ωB97X-D3(BJ) predicts that gaseous NbCl5(NHMe2) (name: pentachloro(dimethylamine)niobium) has a Hirshfeld charge on the Nb atom of 0.72 e, a least positive Hirshfeld charge on one Cl atom of -0.20 e, a most positive Hirshfeld charge on one Cl atom of -0.13 e and a Hirshfeld charge on the dimethylamine ligand of 0.19 e. ωB97X-D3(BJ) gives gaseous NbCl5(NCMe)⁺ (doublet, cation of: (acetonitrile)pentachloroniobium) a Hirshfeld charge on the Nb atom of 0.76 e, a least positive Hirshfeld charge on one Cl atom of -0.04 e, a most positive Hirshfeld charge on one Cl atom of 0.03 e, a Hirshfeld charge on the acetonitrile ligand of 0.29 e, a Hirshfeld spin population on the Nb atom of 0.00 and a lowest Hirshfeld spin population on one Cl atom of 0.00.